Calculated properties

crystal	space group	theory	wavenumber of the lowest-lying optical phonon at the Brillouin zone centre (negative if imaginary) [cm^-1]
GaAlSbAs	R3m	MACE-MPA-0 (machine-learned potential)	55.36